DFT-r2SCAN predicts that MgPtSi (Pnma) has a spectral bandwidth of optical hyperbolicity of 0.00 eV, a C* of 11, a CIELAB lightness of 81, a redness (a*) of 4, a color coordinate b* of 11 and a minimum plasma energy over polarizations of 4.52 eV.
r2SCAN+rVV10 gives Y2AsPo5 (Amm2) a spectral bandwidth of optical hyperbolicity of 1.07 eV, a C* of 14, a CIELAB lightness of 74, a redness (a*) of 10, a color coordinate b* of 9 and a minimum plasma energy over polarizations of 0.63 eV.
r2SCAN+rVV10 gives Na3LiF2 (R-3m) a spectral bandwidth of optical hyperbolicity of 2.54 eV, a C* of 3, a CIELAB lightness of 86, a redness (a*) of 1, a color coordinate b* of -2 and a minimum plasma energy over polarizations of 0.69 eV.
DFT-r2SCAN predicts that LiMg2In (P4/mmm) has a spectral bandwidth of optical hyperbolicity of 0.00 eV, a C* of 1, a CIELAB lightness of 90, a redness (a*) of 0.00, a color coordinate b* of 1 and a minimum plasma energy over polarizations of 6.73 eV.
r2SCAN+rVV10 predicts that CsTh2Te6 (Amm2) has a spectral bandwidth of optical hyperbolicity of 1.26 eV, a C* of 6, a CIELAB lightness of 61, a redness (a*) of 5, a color coordinate b* of -3 and a minimum plasma energy over polarizations of 0.03 eV.
DFT-r2SCAN gives NbSiTe (P4/nmm) a spectral bandwidth of optical hyperbolicity of 0.00 eV, a C* of 4, a CIELAB lightness of 71, a redness (a*) of -3, a color coordinate b* of -3 and a minimum plasma energy over polarizations of 1.84 eV.
r2SCAN+rVV10 gives LiIr2Zn2 (R-3m) a spectral bandwidth of optical hyperbolicity of 0.06 eV, a C* of 5, a CIELAB lightness of 81, a redness (a*) of -5, a color coordinate b* of -3 and a minimum plasma energy over polarizations of 2.52 eV.
DFT-r2SCAN predicts that BaAlSi (P-6m2) has a spectral bandwidth of optical hyperbolicity of 0.20 eV, a C* of 1, a CIELAB lightness of 67, a redness (a*) of -1, a color coordinate b* of 1 and a minimum plasma energy over polarizations of 2.29 eV.
DFT-r2SCAN gives Pd4Pt5In2Sn (P4/mmm) a spectral bandwidth of optical hyperbolicity of 0.00 eV, a C* of 3, a CIELAB lightness of 85, a redness (a*) of 0.00, a color coordinate b* of 3 and a minimum plasma energy over polarizations of 3.51 eV.
DFT-r2SCAN gives LiMgGa (P-3m1) a spectral bandwidth of optical hyperbolicity of 0.00 eV, a C* of 4, a CIELAB lightness of 87, a redness (a*) of -1, a color coordinate b* of -4 and a minimum plasma energy over polarizations of 3.86 eV.
DFT-r2SCAN gives SrAuSi3 (I4mm) a spectral bandwidth of optical hyperbolicity of 0.06 eV, a C* of 2, a CIELAB lightness of 78, a redness (a*) of -2, a color coordinate b* of 0.00 and a minimum plasma energy over polarizations of 2.56 eV.
r2SCAN+rVV10 gives BaPt2Al2 (P4/nmm) a spectral bandwidth of optical hyperbolicity of 0.00 eV, a C* of 8, a CIELAB lightness of 83, a redness (a*) of 0.00, a color coordinate b* of 8 and a minimum plasma energy over polarizations of 3.11 eV.
DFT-r2SCAN predicts that InTe2 (P-3m1) has a spectral bandwidth of optical hyperbolicity of 0.00 eV, a C* of 6, a CIELAB lightness of 82, a redness (a*) of -2, a color coordinate b* of -6 and a minimum plasma energy over polarizations of 5.06 eV.
r2SCAN+rVV10 gives In4Sn (R-3m) a spectral bandwidth of optical hyperbolicity of 0.00 eV, a C* of 0.00, a CIELAB lightness of 97, a redness (a*) of 0.00, a color coordinate b* of 0.00 and a minimum plasma energy over polarizations of 8.92 eV.
DFT-r2SCAN predicts that Ca4Ga3Si5 (P-6m2) has a spectral bandwidth of optical hyperbolicity of 0.00 eV, a C* of 16, a CIELAB lightness of 62, a redness (a*) of 3, a color coordinate b* of -16 and a minimum plasma energy over polarizations of 3.15 eV.
DFT-r2SCAN gives CaHfRu6B4 (Pmmm) a spectral bandwidth of optical hyperbolicity of 0.00 eV, a C* of 7, a CIELAB lightness of 73, a redness (a*) of 7, a color coordinate b* of 1 and a minimum plasma energy over polarizations of 2.92 eV.
DFT-r2SCAN predicts that CrB-type niobium monoboride (Cmcm) has a spectral bandwidth of optical hyperbolicity of 0.00 eV, a C* of 8, a CIELAB lightness of 77, a redness (a*) of 2, a color coordinate b* of 8 and a minimum plasma energy over polarizations of 4.19 eV.
DFT-r2SCAN gives Li3Sn (R-3m) a spectral bandwidth of optical hyperbolicity of 0.17 eV, a C* of 14, a CIELAB lightness of 64, a redness (a*) of 11, a color coordinate b* of -8 and a minimum plasma energy over polarizations of 1.69 eV.
r2SCAN+rVV10 gives PdBi2 (I4/mmm) a spectral bandwidth of optical hyperbolicity of 0.00 eV, a C* of 1, a CIELAB lightness of 82, a redness (a*) of -1, a color coordinate b* of -1 and a minimum plasma energy over polarizations of 5.65 eV.
DFT-r2SCAN gives SrCd7P (I4mm) a spectral bandwidth of optical hyperbolicity of 0.00 eV, a C* of 1, a CIELAB lightness of 84, a redness (a*) of 0.00, a color coordinate b* of -1 and a minimum plasma energy over polarizations of 2.81 eV.
DFT-r2SCAN gives LiZn2 (Fd-3m) a spectral bandwidth of optical hyperbolicity of 0.00 eV, a C* of 3, a CIELAB lightness of 87, a redness (a*) of -1, a color coordinate b* of -3 and a minimum plasma energy over polarizations of 6.14 eV.
DFT-r2SCAN predicts that CaGa3 (Pm-3m) has a spectral bandwidth of optical hyperbolicity of 0.00 eV, a C* of 1, a CIELAB lightness of 93, a redness (a*) of 0.00, a color coordinate b* of 0.00 and a minimum plasma energy over polarizations of 7.71 eV.
DFT-r2SCAN gives Ti2OsC (I4mm) a spectral bandwidth of optical hyperbolicity of 0.00 eV, a C* of 4, a CIELAB lightness of 79, a redness (a*) of 0.00, a color coordinate b* of -4 and an α_sol (flat surface) of 46 %.
r2SCAN+rVV10 predicts that AgGe2SbTe4 (Cmmm) has a spectral bandwidth of optical hyperbolicity of 0.00 eV, a C* of 3, a CIELAB lightness of 90, a redness (a*) of -1, a color coordinate b* of -3 and an α_sol (flat surface) of 27 %.
DFT-r2SCAN predicts that HfRe (Fd-3m) has a spectral bandwidth of optical hyperbolicity of 0.00 eV, a C* of 5, a CIELAB lightness of 81, a redness (a*) of -1, a color coordinate b* of 5 and a minimum plasma energy over polarizations of 6.95 eV.
DFT-r2SCAN gives Cu3AlO2 (P-3m1) a spectral bandwidth of optical hyperbolicity of 0.91 eV, a C* of 9, a CIELAB lightness of 76, a redness (a*) of -3, a color coordinate b* of 8 and a minimum plasma energy over polarizations of 0.97 eV.
DFT-r2SCAN gives IrPtP (F-43m) a spectral bandwidth of optical hyperbolicity of 0.00 eV, a C* of 4, a CIELAB lightness of 79, a redness (a*) of -3, a color coordinate b* of 2 and a minimum plasma energy over polarizations of 4.85 eV.
r2SCAN+rVV10 gives Sr2Ca4In3N3 (Cmcm) a spectral bandwidth of optical hyperbolicity of 0.98 eV, a C* of 1, a CIELAB lightness of 70, a redness (a*) of 1, a color coordinate b* of -1 and a minimum plasma energy over polarizations of 0.25 eV.
DFT-r2SCAN gives MgNi2Ga (Fm-3m) a spectral bandwidth of optical hyperbolicity of 0.00 eV, a C* of 19, a CIELAB lightness of 75, a redness (a*) of -1, a color coordinate b* of 19 and a minimum plasma energy over polarizations of 6.72 eV.
DFT-r2SCAN gives PtBeSi (F-43m) a spectral bandwidth of optical hyperbolicity of 0.00 eV, a C* of 15, a CIELAB lightness of 94, a redness (a*) of -4, a color coordinate b* of 14 and a minimum plasma energy over polarizations of 8.64 eV.
DFT-r2SCAN predicts that Pd4InPbBi2 (Cm) has a spectral bandwidth of optical hyperbolicity of 0.00 eV, a C* of 3, a CIELAB lightness of 84, a redness (a*) of 0.00, a color coordinate b* of 3 and a minimum plasma energy over polarizations of 3.47 eV.
DFT-r2SCAN gives LiGe (I4_1/a) a spectral bandwidth of optical hyperbolicity of 0.00 eV, a C* of 2, a CIELAB lightness of 77, a redness (a*) of -1, a color coordinate b* of 2 and an α_sol (flat surface) of 49 %.